Crystal & Symmetry & Theory & Remark & Formation energy [eV per atom] \\
\hline
Ti$_{6}$CSb & R$\bar{3}$, rhombohedral & MACE-MPA-0 (machine-learned potential) & - & -0.4 \\
Sr2ZnAl3 & Cm & HSE & doubtful: it includes the strain energy of another functional's geometry & -0.3 \\
In$_{2}$Ga$_{3}$As$_{4}$Bi & I$\bar{4}$m2, tetragonal & r²SCAN & - & -0.3 \\
CsRbAuP & Ama2, orthorhombic & DFT-LDA & - & -0.5 \\
Sr2NaLaIr & P4/mmm & r2SCAN-L & - & -0.3 \\
Y$_{6}$Al$_{2}$CrN$_{3}$ & C2/m, monoclinic & PET-OMat-S (machine-learned potential) & not the ground state & -0.8 \\
Pt$_{2}$PdAl & P4/mbm, tetragonal & r²SCAN & - & -0.7 \\
TiPtSi & P6$_{3}$mc, hexagonal & MS1 & - & -0.9 \\
HSbS$_{2}$ & C2/m, monoclinic & BLYP+D3 & - & -0.3 \\
BiInSe$_{3}$ & R3m, rhombohedral & HSE06+D3(BJ) & - & -0.5 \\
MoNiSn & P6$_{3}$/mmc, hexagonal & r²SCAN & - & 0.1 \\
Y2N & R-3m & HSE & - & -1.2 \\
YHfAg$_{4}$ & Cmmm, orthorhombic & SCAN & - & -0.2 \\
Cu$_{2}$InFeSe$_{4}$ & I$\bar{4}$2m, tetragonal & DFT-LDA & doubtful: it includes the strain energy of another functional's geometry & -0.2 \\
LuIn3C6N12 & R3 & r2SCAN+SOC & - & -0.3 \\
SrMgAu$_{2}$Ga$_{2}$ & P$\bar{3}$m1, trigonal & r2SCAN+SOC & - & -0.7 \\